Simulation summary

| formula | symmetry | case | functional | remark | result |
|---|---|---|---|---|---|
| polar orthorhombic HfO2 | #29 | Va_Hf defect, total magnetization (μB): 1 for q = -1, 0 for q = -2 | DD-r2SCAN | from an extrapolated curve; such barriers missed their lab check, and real ones can be far lower | classical capture barrier from the configuration-coordinate curves (hole capture at charge -2) 0.13 eV |
| reaction W(N(CH3)2)2* + H* → W(N(CH3)2)* + HN(CH3)2* on Si-terminated tetragonal WSi2(112) | - | - | optB88-vdW//rev-vdW-DF2 | the same calculation in rev-vdW-DF2 missed its lab check; only an estimate, as no saddle converged | activation barrier from the separately adsorbed reactants 1.49 eV |
| gaseous ZnCl(NMe2)⁻ | - | doublet, anion of: chloro(dimethylamido)zinc | ωB97X-D3(BJ) | - | Zn-Cl distance 2.302 Å; Zn-N distance 1.914 Å; Cl-Zn-N angle 114 degrees |
| amorphous InGaZnO4 generated with a cooling rate of 270 K/ps | - | O atom (bonded to 2 In and 1 Ga; 2.76 Å from the defect) at an O vacancy holding one H (charge -1; as H on metal; the missing O was bonded to 2 In, 1 Ga and 1 Zn; nearest metals In at 1.9 Å, Ga at 1.9 Å, Zn at 2.0 Å, In at 2.7 Å and Ga at 3.6 Å) | DFT (r2SCAN) | such values missed their lab check; a learned potential made the glass; it may ionize in a larger cell; metals trap two of the electrons, and in HSE06 such forms are almost never as stable as charge +1 | quadrupole coupling C_Q of ¹⁷O 6.50 MHz; field-gradient asymmetry η 0.11 |
| methylated amorphous SiO2 (a model of SiOCH), with 2.8 Si-CH3 and 1.4 OH per nm² | - | RuO4 adsorbed on a full inhibitor layer of methanesulfonic acid (bound by MeSO3H + OH* → CH3SO3* + H2O; 0.7 per nm²), 1.45 nm² cell | r2SCAN+rVV10 | not checked against measurements; one patch of a glass that a learned potential made; the slab may have a lower form | molecular adsorption energy (negative if bound) -0.48 eV |
| one added water molecule (whole or as two hydroxyls) in amorphous Ga-Zn oxide (Ga:Zn = 1:1) | - | at a site beside a void where it rests at charge 0 as two hydroxyls, with O bonded to Ga at 1.88 Å, Ga at 1.98 Å, and O bonded to Ga at 2.00 Å, Ga at 2.14 Å, Ga at 2.20 Å, Fermi level at the conduction band minimum, against water vapour | DFT (r2SCAN) | a learned potential made the glass; not checked against measurements, and a related check on crystals missed; without dispersion; one site in one model | formation energy (charge 0) -0.62 eV |
| P in place of one N atom in the top plane of the TiN(100) surface | - | off-site relaxation of P | BEEF-vdW on rescaled rev-vdW-DF2 geometries | the same calculation in rev-vdW-DF2 missed its lab check on pure metals | substitution energy (P taken from gaseous PH3 minus 3/2 H2, N returned to gaseous NH3 minus 3/2 H2) -0.31 eV; segregation energy (from the like site 4.3 Å deep, negative if this site is favored) -3.46 eV |
| Re(C5H5)(CO)3 (solid) | - | molecular crystal, P21/c symmetry, primitive-cell Z = 4, hypothetical structure with the Mn analogue as template | r2SCAN-D4//rev-vdW-DF2 | the same calculation in rev-vdW-DF2 missed its lab check on differences between like compounds; melting and decomposition are ignored; this method overstates metal-organics' vapor pressures, on average over tenfold; a very soft mode may overstate the entropy and pressure | log10 of the vapor pressure in Pa (25 °C) 0.9; log10 of the vapor pressure in Pa (75 °C) 3.0; log10 of the vapor pressure in Pa (125 °C) 4.5; sublimation temperature at a vapor pressure of 1 Torr 326 K |
| a-Al2O3 with an OH site density of 7.2 sites/nm² | - | reaction [C4H9O3P]H* + Ru(EtCp)2 → [C4H9O3P]Ru(EtCp)* + EtCpH (Ru(EtCp)2 = bis(ethylcyclopentadienyl)ruthenium) at a full inhibitor layer of butylphosphonic acid (bound by BuPO3H2 + OH* → PC4H10O3* + H2O; 5.4 per nm²), less one molecule per cell,, 1.11 nm² surface unit cell, gas-phase pressure of 10 Pa | transition-state theory on rev-vdW-DF2//r2SCAN+rVV10 | not checked against measurements; one patch of a glass that a learned potential made; the reference layer relaxed to a lower form; the slab has a lower form; with estimated vibrations | Arrhenius activation energy of the reaction from the adsorbed state (250 °C) 2.23 eV; log10 of the rate constant of the reaction from the adsorbed state in s⁻¹ (250 °C) -9.6; log10 of the reverse rate constant in s⁻¹ (250 °C) 5.6; Arrhenius activation energy of desorption of the gaseous product (250 °C) 0.64 eV; log10 of the rate constant of desorption of the gaseous product in s⁻¹ (250 °C) 10.8; log10 of the reaction probability per collision (250 °C) -21.8 |
| bare Mo(110) | - | N atom (in C6H18N3Ti; bonded to 2 C and Ti, and to Mo of the surface; one of 2 alike) of the adsorbed product of the step Ti(NMe2)4 → Ti(NMe2)3* + NMe2*, coverage 0.89 per nm² | PBEsol ΔSCF on r2SCAN+rVV10 geometries | its lab check passed, but had no case like this; the product may have lower forms | core-level N 1s binding energy (from the Fermi level, calibrated to one measured line) 398.70 eV |
| ZrO2 glass | - | one Ne atom | PBE0-D3(BJ) on r2SCAN+rVV10 geometries | not checked against measurements; a learned potential made the glass | barrier to permeation (highest point of the easiest path through the glass, relative to the free gas, median over 5 cells) 3.08 eV; barrier to diffusion (highest point of the easiest path through the glass, relative to the lowest site, median over 5 cells) 2.54 eV |
| Pd2Si | #189 | Pd-rich by 0.2 at.% | r2SCAN + dilute-defect thermodynamics | this method missed its lab check on diffusion in compounds; the crystal distorts easily, so it may depend on the cell | effective activation energy at 300 °C of diffusion by the Pd vacancy, formation plus migration (in the basal plane) 2.32 eV; effective activation energy at 300 °C of diffusion by the Pd interstitial, formation plus migration (in the basal plane) 0.44 eV |
| Al3N4Y | #8 | Mo_Al defect, atomically ordered alloy, substitution at the 2a Wyckoff site, 4 neighbouring N atoms, average site–N distance 1.95 Å | hybrid DFT (HSE06) | - | distance from the Mo atom to its nearest neighbour, N (charge 0) 1.92 Å; displacement of the Mo atom from the lattice site (charge 0) 0.19 Å; distance from the Mo atom to its nearest neighbour, N (charge -1) 1.99 Å; displacement of the Mo atom from the lattice site (charge -1) 0.24 Å |
| (110) face of bare tungsten | - | ordered monolayer of the phosphonic acid C4H11O3P (R-PO(OH)2 → RPO3* + H2, R = butyl), Γ = 4.04 molecules nm⁻², 2/cell | rev-vdW-DF2 | not checked against measurements | reaction energy per molecule (from the uncoated surface and the gas, negative if favourable) -3.63 eV; reaction energy per area (from the uncoated surface and the gas, negative if favourable) -14.7 eV/nm²; work function of the uncoated surface 5.07 eV |
| electron ionization of gaseous Ge(OH)2 with neutral loss of Ge(OH) to leave OH⁺ and 2 free electrons | - | - | r2SCAN-D4//ωB97X-D3(BJ) | not checked against measurements | thermochemical threshold energy at 0 K 17.45 eV |
| aqueous GeH(GeH3)2-H + HF2⁻ reaction (Ge–H scission in a cluster model of Ge) | - | 6 more waters included explicitly, 1 mol dm⁻³ etchant, proceeds directly with no adduct | ωB97M-V/SMD//B3LYP-D4 | this method missed its lab check; ωB97M-V's barriers for Ge and SiGe are far above those from measured etch rates | gas-phase electronic part of the Gibbs energy barrier at 25 °C 101.1 kJ/mol; continuum solvation part of the Gibbs energy barrier at 25 °C -9.2 kJ/mol; zero-point part of the Gibbs energy barrier at 25 °C -4.0 kJ/mol; thermal enthalpy part of the Gibbs energy barrier at 25 °C 5.8 kJ/mol; entropic (-TΔS) part of the Gibbs energy barrier at 25 °C 42.3 kJ/mol |
| (111) face of bare copper | - | ordered monolayer of the alkyne C12H5F17 (R-C≡CH → RCC* + ½ H2, R = 1H,1H,2H,2H-perfluorodecyl), Γ = 3.04 molecules nm⁻², 1/cell | rev-vdW-DF2 | this kind of calculation missed its lab check | monolayer thickness (from the uncoated surface's top atom to the molecules', not counting H) 12.1 Å |
| amorphous InGaO_x (In/Ga = 3/1) | - | O atom (bonded to 2 In and 1 Ga; 4.00 Å from the defect) at interstitial H (charge +1; as a hydroxyl; nearest metals In at 2.6 Å, In at 2.6 Å, Ga at 2.8 Å, In at 2.8 Å and In at 3.2 Å) | HSE06 on r2SCAN geometries | such values missed their lab check; a learned potential made the glass; includes a lasting rearrangement of the glass | quadrupole coupling C_Q of ¹⁷O 4.33 MHz |
| diamond cubic Si | #227 | Mo_i defect, most stable configuration of each charge state | hybrid DFT (HSE06) | - | change in formation energy at a hydrostatic volume change of -1.5% (charge 0) 27 meV; change in formation energy at a hydrostatic volume change of +1.5% (charge 0) -24 meV; change in formation energy at -2% biaxial strain in the (001) plane in the most favourable orientation (charge 0) 52 meV; change in formation energy at +2% biaxial strain in the (001) plane in the most favourable orientation (charge 0) -33 meV; change in formation energy at -1% strain under uniaxial stress along [110] in the most favourable orientation (charge 0) 9 meV; change in formation energy at +1% strain under uniaxial stress along [110] in the most favourable orientation (charge 0) -11 meV |
| product complex of the gas-phase silylation MoH2Cp2 + SiH4 → MoH2(SiH3)Cp + CpH | - | spin-zero state | ωB97M-V//ωB97X-D3(BJ) | not checked against measurements | enthalpy at 298 K relative to the separated reactants 6.9 kJ/mol |
| 4H-SiC | P63mc | Pt on Si's site, on the hexagonal site of Si, net spin 2 μB at charge 0 and 3 μB at charge -1 | HISS | the spin is unsure; such values missed their lab check | relaxation energy (charge 0, from the geometry of charge -1) 0.31 eV; Huang Rhys factor (charge 0, from the geometry of charge -1) 4.4; effective phonon energy (charge 0, along the 0/-1 configuration coordinate) 61 meV; relaxation energy (charge -1, from the geometry of charge 0) 0.34 eV; Huang Rhys factor (charge -1, from the geometry of charge 0) 4.6; effective phonon energy (charge -1, along the 0/-1 configuration coordinate) 65 meV |
| SiMe3(NEt2) adsorbed on hydroxylated anatase TiO2(001), with 4.7 terminal OH per nm² | - | coverage 0.78 per nm², intact | rev-vdW-DF2//r2SCAN+rVV10 | not checked against measurements; the real surface's reconstruction is left out; at best metastable, as a reacted form is lower in r2SCAN+rVV10 | adsorption energy (negative if bound) -0.56 eV |
| dissociative electron attachment to gas-phase MoF2Cl yielding MoF2⁻ + Cl | - | - | B2GP-PLYP-D3(BJ)//ωB97X-D3(BJ) | not checked against measurements; a ground state's spin is unsure | thermochemical threshold energy at 0 K 2.80 eV |
| wurtzite AlN with B on 4.17% of the cation sites | - | (0001) film at +1% biaxial strain, one quasi-random Al46B2N48 cell, uniform polarization reversal through the layered hexagonal structure | r2SCAN+rVV10 | - | volume per cation site (at the transition state) 18.55 Å³; c/a ratio (at the transition state) 1.420; theoretical band gap (at the transition state) 4.02 eV |
| amorphous In-Ga oxide (In:Ga = 1:2) | - | O atom (bonded to 2 In and 2 Ga at 2.03 to 2.12 Å), defect-free, quenched sample 2 | r2SCAN with semicore states | such values missed their lab check; a learned potential made the glass | quadrupole coupling C_Q of ¹⁷O -2.35 MHz |
| reaction Al(C2H5)2(Cp)* → Al(C2H5)(Cp)* + C2H5* on Al-terminated θ-CuAl2(001) | - | - | harmonic transition-state theory on optB88-vdW//rev-vdW-DF2 | the same calculation in rev-vdW-DF2 missed its lab check on barriers | log10 of the forward rate constant in s⁻¹ (200 °C) 11.1; log10 of the forward rate constant in s⁻¹ (300 °C) 11.4; log10 of the forward rate constant in s⁻¹ (400 °C) 11.7; log10 of the reaction probability per collision from the gas (300 °C) 0.0 |
| decomposition of adsorbed CH3NH2 to adsorbed CH3 and adsorbed NH2 on the Ni(111) surface | - | - | harmonic transition-state theory on r2SCAN+rVV10//rev-vdW-DF2 | the same calculation in rev-vdW-DF2 missed its lab check on barriers | log10 of the forward rate constant in s⁻¹ (200 °C) -6.8; log10 of the forward rate constant in s⁻¹ (300 °C) -3.3; log10 of the forward rate constant in s⁻¹ (400 °C) -0.9; log10 of the backward rate constant in s⁻¹ (300 °C, per site at unit coverages) -6.2; log10 of the reaction probability per collision from the gas (300 °C) -9.7 |
| hydroxylated (111) surface of MgO with a bridging OH coverage of 13.1 nm⁻² | - | Al atom (bonded to 3 Cl, and to 3 O of the surface) of intact adsorbed AlCl3, adsorption density 1.09 nm⁻² | r2SCAN on r2SCAN+rVV10 geometries | - | Bader charge of Al (ground state) 2.46 e; Bader charge of Al (with the core hole, counting its charge) 2.67 e; adsorbate's gain of Bader electrons with the core hole (which overstates the charge transfer) 0.30 |
| reaction intermediate of MoO2F2 + AlI3 → MoO2FI + AlFI2 (ligand exchange, gas phase) | - | singlet state, after bond formation but before bond cleavage | ωB97X-D3(BJ) | - | entropy at 298 K and 1 bar relative to the separated reactants -163.8 J/(mol K); total Hirshfeld charge on the first reactant's atoms -0.09 e |
| BPd4Sr | #62 | DFT-r2SCAN optimised structure, b_0 < a_0 < c_0 | LAK | - | mean Fermi velocity 5.36 ×10⁵ m/s |
| gas-phase reaction RhCp(CO)(SMe2) → RhCp(SMe2) + CO | - | - | ωB97M(2)//PBE0-D3(BJ) | not checked against measurements; a ground state's spin is unsure | bond dissociation enthalpy at 298 K 251.4 kJ/mol |
| pair of neutral Sr and Re atoms in vacuum | - | head-on approach along the lowest potential curve found, at the stated c.m. energy | scalar-relativistic MP2 | not checked against measurements | distance of closest approach (at 300 eV) 0.941 Å; distance of closest approach (at 1000 eV) 0.699 Å |